Q: What does HSE12s give for a LaIrSn3(1 0 0) slab (I4mm) (film 11.9 angstroms in thickness)?
A: The calculated E_gap is 0.00 eV.

When bulk LaRh2 (Fd-3m) is measured, the band gap is 0 eV (a metal, no gap).
Q: What does HSE06 give for the (10-10) surface of LaRh2 (P63/mmc) (9.3 Å film)?
A: The calculated E_gap is 0.00 eV.